With GFN1-xTB (tight binding), we obtain for platinum substituting for niobium (12-fold site) in Nb5Se4 (space group I4/m, No. 87) (20% Pt) (remark: doubtful: it relaxed to a cell whose proportions differ from the given one's by over 8%) a mean density of states in a window of roughly ±0.4 eV centred on EF of 1.335 states/eV per atom.

With r2SCAN, we obtain for Pt2NiAl3 (space group R3m, No. 160) a mean density of states in a window of roughly ±0.4 eV centred on EF of 0.471 states/eV per atom.

With TASK, we obtain for Y3InN2 (space group P63/mmc, No. 194) a mean density of states in a window of roughly ±0.4 eV centred on EF of 0.285 states/eV per atom.

Calculations on Te substituting for Se in Zr2Se (space group P63/mmc) (1 in 8) with PBEsol yield a mean density of states in a window of roughly ±0.4 eV centred on EF of 0.591 states/eV per atom.

Calculations on Sr2Pt4GaAl3 (space group P-4m2, No. 115) with PBEsol yield a mean density of states in a window of roughly ±0.4 eV centred on EF of 0.491 states/eV per atom.

Calculations on tungsten substituting for titanium in ScTi2Fe3 (space group P4/mmm, No. 123) (1 in 8) with BLYP yield a mean density of states in a window of roughly ±0.4 eV centred on EF of 0.458 states/eV per atom.

With r2SCAN, we obtain for a neutral Te vacancy (4-fold site) in BaMo6Te8 (space group R-3) (30-atom cell) (remark: doubtful: the average over energy may be far from the value at the Fermi level itself, and can even change the other way) a mean density of states in a window of roughly ±0.4 eV centred on EF of 0.339 states/eV per atom.

With mBEEF, we obtain for a neutral boron self-interstitial in BaRh2B2 (space group I4/mmm, No. 139) (25-atom cell) a mean density of states in a window of roughly ±0.4 eV centred on EF of 0.323 states/eV per atom.

Calculations on Hg substituting for Au in Mg3Au2Zn (space group P4/mmm) (1 in 16) with r2SCAN+SOC yield a mean density of states in a window of roughly ±0.4 eV centred on EF of 0.285 states/eV per atom.

With PBEsol, we obtain for zirconium substituting for scandium (4-fold site) in Sc8CS4 (space group R-3m, No. 166) (3.12% Zr) a mean density of states in a window of roughly ±0.4 eV centred on EF of 0.550 states/eV per atom.

With r2SCAN-L, we obtain for the neutral hydrogen interstitial in Zr2RuGe2 (space group P4/mbm, No. 127) (30-atom cell) a mean density of states in a window of roughly ±0.4 eV centred on EF of 0.385 states/eV per atom.

Calculations on Sc2FeAu (space group P4/mmm, No. 123) with PBEsol yield a mean density of states in a window of roughly ±0.4 eV centred on EF of 0.600 states/eV per atom.

With r2SCAN+rVV10, we obtain for a neutral missing nickel atom in NiCu2Si (space group I-4m2, No. 119) (32-atom cell) a mean density of states in a window of roughly ±0.4 eV centred on EF of 0.385 states/eV per atom.

Calculations on CaYRhPd (space group F-43m, No. 216) with LDA yield a mean density of states in a window of roughly ±0.4 eV centred on EF of 0.464 states/eV per atom.

Calculations on Au4ZnGe (space group Fddd, No. 70) with rev-vdW-DF2 yield a mean density of states in a window of roughly ±0.4 eV centred on EF of 0.368 states/eV per atom.

Calculations on TiNbGaAl (space group Pmmm) with MS-B86bl yield a mean density of states in a window of roughly ±0.4 eV centred on EF of 0.540 states/eV per atom.

With HISS, we obtain for iron substituting for gallium in Hf4AuGaN2 (space group P-6m2, No. 187) (1 in 4) a mean density of states in a window of roughly ±0.4 eV centred on EF of 0.263 states/eV per atom, a spin polarization near the Fermi level of 3.17 %, a total spin magnetic moment of the cell of 2.773 μ_B and a largest local magnetic moment (spin contribution) of 3.143 μ_B.

With rev-vdW-DF2, we obtain for Ir3NiB3 (space group R-3, No. 148) a mean density of states in a window of roughly ±0.4 eV centred on EF of 0.367 states/eV per atom.

Calculations on Mn3Fe2Ge3 (space group P63/mcm, No. 193) with r2SCAN+rVV10 yield a mean density of states in a window of roughly ±0.4 eV centred on EF of 0.458 states/eV per atom, a spin polarization near the Fermi level of -34.16 % and a largest local magnetic moment (spin contribution) of 3.534 μ_B.

With PBEsol, we obtain for a neutral missing lanthanum atom (next to 5 Ge and 2 Pd) in La3PdGe3 (space group Imm2, No. 44) (35-atom cell) a mean density of states in a window of roughly ±0.4 eV centred on EF of 0.750 states/eV per atom.

With rev-vdW-DF2, we obtain for ZrNbTe4 (space group P-3m1, No. 164) a mean density of states in a window of roughly ±0.4 eV centred on EF of 0.513 states/eV per atom.

Calculations on YPdZnGe2 (space group I-4m2) with BEEF-vdW yield a mean density of states in a window of roughly ±0.4 eV centred on EF of 0.230 states/eV per atom.

With PBEsol, we obtain for ScPt4Au (space group F-43m, No. 216) a mean density of states in a window of roughly ±0.4 eV centred on EF of 0.573 states/eV per atom, a shear modulus (VRH average) of 83.02 GPa, an E_VRH of 220.3 GPa, a single-crystal elastic constant C11 of 296.0 GPa, a single-crystal elastic constant C12 of 170.1 GPa and a single-crystal elastic constant C44 of 99.93 GPa.

Calculations on Ge7Sb (space group R3m) with r2SCAN+SOC (remark: doubtful: the k-mesh, or the interpolation on it, may be too coarse) yield a mean density of states in a window of roughly ±0.4 eV centred on EF of 0.579 states/eV per atom.